Simulation summary

HSE06 run on Hf1 O2 (Pca21, #29), defect pair of a zirconium-for-hafnium substitution and interstitial oxygen, charge +1, spin 1/2, about C1 symmetry, nucleus: O with 3 Hf at 2.06 to 2.15 Å, 2.54 Å from the atom with the most spin (remark: this charge is never the stable one; the electron may be partly the host's own) finished: a_iso(¹⁷O) = -8.49 MHz, axial component of the ¹⁷O hyperfine tensor, (A∥ − A_iso)/2 = -6.28 MHz, electric quadrupole interaction constant eQV_zz/h of O-17 = 2.48 MHz, asymmetry parameter of the electric-field-gradient (EFG) tensor = 0.30, integrated spin magnetization in the atom's Voronoi volume = 0.035 electrons, s-projected spin magnetization within the atom's PAW sphere = 0.001 electrons
r2SCAN ΔSCF on HSE06 geometries run on amorphous HfO2 on amorphous Al2O3, Al atom (bonded to 5 O at 1.81 to 2.00 Å; 2.7 Å from the defect's centre; 0.2 Å into the amorphous Al2O3 from the interface) at an O vacancy (charge +2; 0.5 Å into the amorphous HfO2 from the interface) in a stack (remark: atoms' shifts narrowly missed their lab check; one small model of the interface; includes a wider rearrangement of the stack; atoms move off their sites; the frozen core made Al's shifts 12% off in test molecules) finished: XPS binding-energy shift of Al 2p from the same atom's defect-free value = 0.20 eV
rev-vdW-DF2 run on single Cr adatom supported on a WS2 monolayer sheet (remark: the same calculation in r2SCAN+rVV10 missed its lab check on metal adatoms; a closer site of lower spin may have been missed) finished: energy change on adsorbing an isolated atom on the surface (negative if bound) = -1.077 eV
r²SCAN run on wurtzite GaN with Nd on 33.3% of the cation sites, stress-free, one quasi-random Ga32Nd16N48 cell (remark: the same calculation in r2SCAN+rVV10 missed its lab check) finished: high-frequency relative permittivity ε_∞ perpendicular to c = 6.61, electronic dielectric constant along [0001] = 6.58
rev-vdW-DF2 on r2SCAN+rVV10 geometries run on GeSe2 in the amorphous state, reaction Se-Se + H2S → Se-SH + H-Se of one molecule with one Se-Se bond, at the bond with the lowest-energy activated complex found (remark: barely checked against measurements; a learned potential made the glass; probably about 0.2 eV too low, to judge by coupled cluster on molecules; a higher saddle may lie on the way) finished: energy barrier relative to the most stable pre-reaction complex at the bond = 1.09 eV
DD-r2SCAN run on C-type Y2O3, defect pair of a calcium-for-yttrium substitution and a zirconium-for-yttrium substitution, minimum-energy configuration at every charge state (remark: the supercell may bias an open shell's anisotropy; not checked against measurements) finished: minimum dE_f/dε over defect orientations for biaxial tensile strain in the (001) plane, q = -1, E_F at the VBM = 11 meV/%, upper bound over defect orientations of the formation energy change per unit tensile biaxial strain in the (001) plane, charge -1, Fermi level at VBM = 41 meV/%, strain sensitivity of the defect formation energy under [110] uniaxial tensile stress, signed minimum over orientations (q = -1, Fermi level at VBM) = -14 meV/%, strain coefficient of the formation energy (tension positive) for uniaxial loading along [110] with free lateral relaxation, most positive over orientations, charge -1, Fermi level at E_V = 30 meV/%
r²SCAN run on a-InGaZnO4 (cooling rate 3 K/ps), O atom (bonded to 1 In, 1 Ga and 2 Zn; 2.83 Å from the defect) at an O vacancy with one H 2.2 Å away (charge -1; as H on metal; the missing O was bonded to 1 In, 1 Ga and 2 Zn; the metals nearest to the vacant site are Ga at 1.7 Å, Zn at 1.8 Å, Zn at 2.3 Å, In at 2.4 Å and Zn at 2.9 Å) (remark: such values missed their lab check; a learned potential made the glass; metals trap two of the electrons, and in HSE06 such forms are almost never as stable as charge +1; the sign means little, as η is near 1) finished: C_Q(¹⁷O) = -1.39 MHz, EFG tensor asymmetry = 0.94
PBEsol (partly with r2SCAN force constants) + T-matrix and Boltzmann transport run on wurtzite GaN, iron interstitial, defect conc. 1E20/cm3, q = +2, 4 unpaired e⁻, excl. free-carrier scattering (remark: the same calculation in r2SCAN missed its lab check on dopants that give free carriers; the defect's scattering is probably a little low; leaves out scattering by the defect's spin or reorientation) finished: mean defect-induced phonon scattering rate at 1 THz = 0.17 ns⁻¹, mean defect-induced phonon scattering rate at 1.5 THz = 1.1 ns⁻¹, mean defect-induced phonon scattering rate at 2 THz = 4.7 ns⁻¹, mean defect-induced phonon scattering rate at 3 THz = 95 ns⁻¹, mean defect-induced phonon scattering rate at 4 THz = 150 ns⁻¹, mean defect-induced phonon scattering rate at 6 THz = 110 ns⁻¹
DD-PBE0 on HSE06 geometries run on O4 Si1 Zr1 (I41/amd, #141), hydrogen interstitial, charge 0, spin 1/2, about C1 symmetry, nucleus: Zr with 8 O at 2.16 to 2.34 Å and 1 H at 2.53 Å, with the most spin (remark: not checked against measurements; this charge is never the stable one) finished: quadrupole interaction constant eQV_zz/h for zirconium-91 = -52.1 MHz
HSE06 ΔSCF on r2SCAN+rVV10 geometries run on α-cristobalite SiO2 (101) with silanol number α_OH = 4.9 nm⁻² (single silanols), C atom (in a molecule with no bond to the surface; bonded to 3 H and C; one of 6 alike) of intact adsorbed Mo(NtBu)2(NMe2)2, θ = 0.61 nm⁻² (remark: not checked against measurements) finished: core-level C 1s binding-energy shift (relative to C bonded to 3 H and C in gaseous Mo(NtBu)2(NMe2)2) = 0.59 eV
r²SCAN run on 2H-MoS2 (P63/mmc, #194), defect pair of a selenium-for-sulfur substitution and the hydrogen interstitial, 2H polytype, at the measured lattice, charge -1, Cs symmetry, atom: the defect's H, with 1 S as neighbours finished: Einstein frequency along the stiffest axis (all other atoms fixed) = 1757 cm-1, second-highest vibrational wavenumber from the single-atom partial Hessian (all other atoms frozen) = 761 cm-1, lowest vibrational wavenumber from the single-atom partial Hessian (all other atoms frozen) = 645 cm-1
binary-encounter-Bethe (BEB) theory on Hartree-Fock orbitals with an ωB97M-V threshold run on gaseous SiI(NMe2)3, name: tris(dimethylamino)iodosilane (remark: not checked against measurements) finished: σ_ion (total, electron impact, 10 eV) = 0.631 Å², σ_ion (total, electron impact, 12 eV) = 2.25 Å², σ_ion (total, electron impact, 15 eV) = 5.12 Å², σ_ion (total, electron impact, 20 eV) = 11.5 Å²
PBEsol run on Cd1 S1 (F-43m, #216), fully relaxed (111)[11-2] shear deformation finished: shear force per unit deformed area at 42% shear strain = 2.23 GPa, shear force per unit deformed area at 45.5% shear strain = 2.21 GPa, shear force per unit deformed area at 49% shear strain = 1.93 GPa
PBEsol run on interstitial H at the Σ3 (111)[1-10] symmetric tilt grain boundary in diamond-cubic Si, charge +1, one solute atom per 1.16 nm² (remark: not checked against measurements; no finite-size charge correction) finished: min E_seg vs. interstitial solute in bulk Si (E_seg < 0: segregation favored) = -0.08 eV
HISS run on interstitial O atom close to the interface between SiO2 and 4H-SiC(11-20), 1.4 Å into the 4H-SiC from interface 1, bonded to 2 Si at charge +2, bonded to 3 Si at charge -2, Fermi level at the VBM of 4H-SiC, against O2 molecules (remark: one site in one model; includes a wider rearrangement of the stack; its rebonding leaves an atom further out short of a bond; the defect moves or rebonds away from this site; not checked against measurements) finished: formation energy for a defect charge of +2 = -2.64 eV, formation energy for a defect charge of +1 = -2.55 eV
r²SCAN run on H-decorated O vacancy near the interface of amorphous La2O3 on amorphous SiO2, z = 0.3 Å into amorphous SiO2, with z = 0 at interface 1 (remark: one site in one model; not checked against measurements) finished: ΔE_pass relative to H2 molecules, E_F at mid-gap of a-La2O3 (negative = exothermic) = -1.40 eV
LDA run on tetragonal (P42/nmc) ZrO2 with Al on 6.25% of the cation sites and Cl on 3.12% of the anion sites, stress-free, one quasi-random Zr30Al2O62Cl2 cell (remark: not checked against measurements) finished: tr(ε_∞)/3 = 5.48
optB88-vdW on rev-vdW-DF2 geometries run on uncoated rutile-phase GeO2(110), ordered monolayer of the carboxylic acid C5H10O2 (R-COOH → RCOO* + H*, R = butyl, H* on a surface anion), areal density 4.2 nm⁻², 3-molecule supercell (remark: this kind of calculation missed its lab check; sensitive to the slab's thickness; such changes were mostly too negative; protons moved, so the layer isn't quite the equation's product) finished: WF shift vs. uncoated substrate (flat-band vacuum-level step) = -2.53 eV
r2SCAN ΔSCF on r2SCAN+rVV10 geometries run on bare (10-10) facet of hexagonal wurtzite ZnO, Si atom (in H4Si2; bonded to 2 H and Si, and to O of the surface; one of 2 alike) of reacted Si2H6 (split into H4Si2 (on O and Zn) and 2 × H (on Zn)), θ = 0.75 nm⁻² (remark: not checked against measurements; other products may be lower) finished: Si 2p3/2 binding energy minus that of Si bonded to 3 H and Si in gaseous Si2H6 = -0.16 eV, ΔBE_initial-state(Si 2p3/2) vs. Si bonded to 3 H and Si in Si2H6(g) = 1.45 eV, final-state contribution to the Si 2p3/2 core-level shift relative to Si bonded to 3 H and Si in gas-phase Si2H6 = -1.61 eV
LAK with a full core hole on r2SCAN geometries run on amorphous oxide with a metal composition of In:Ga:Zn = 4:1:1, O atom (neighbours In at 2.13 Å (which has 6 O), In at 2.14 Å (6 O), In at 2.21 Å (6 O)), quenched sample no. 1, free of defects, convolved with a 1 eV broadening function, energies calibrated on the observed peak of ZnO (remark: not checked against measurements; a learned potential made the glass) finished: absolute height of the 1st of 2 peaks in the oxygen K-edge absorption spectrum = 1.05 Mb, maximum cross-section σ_max of O K-edge absorption peak 2 of 2 = 0.80 Mb
r2SCAN+rVV10 run on monolayer MoTe2 with an adsorbed Co_5 cluster, no reaction with the surface (remark: this method missed its lab check; an atom lies within the surface; rests on an intact structure that is metastable against reacting with the surface; the flat form isn't level) finished: E_upright/heaped − E_flat = -1.12 eV
PBEsol run on a (100) superlattice of anatase TiO2 and SiO2, 2 and 1 cation planes in turn, stress-free, space group P1, the ideal anatase cell's axes (remark: not checked against measurements) finished: average a-axis polar displacement of titanium atoms = 0.010 Å, b component of the average Ti polar displacement = 0.018 Å, mean Ti polar displacement ⟨u_c⟩ = 0.005 Å, ionic polarisation using formal charges = 14.7 μC/cm2
CCSD(T)//ωB97X-D3(BJ) run on gas-phase conversion of B(CH3)3 to B(CH3)2(OCH2CH3) via protonolysis by CH3CH2OH with release of CH4 (remark: the same calculation in ωB97M-V missed its lab check on activation energies) finished: activation enthalpy at 298 K relative to the separated reactants on the singlet surface = 77.7 kJ mol⁻¹
r2SCAN-D4/SMD//B3LYP-D4 run on the aqueous reaction HF + Hf(OH)3(NHHf(OH)3) → Hf(OH)3(NH2) + HfF(OH)3, undissociated molecules at 1 mol/L in pure water, no explicit solvent (remark: checked against only a few measurements; the continuum hydrates HF too weakly) finished: Gibbs free energy of reaction at 25 °C = -119.6 kJ mol⁻¹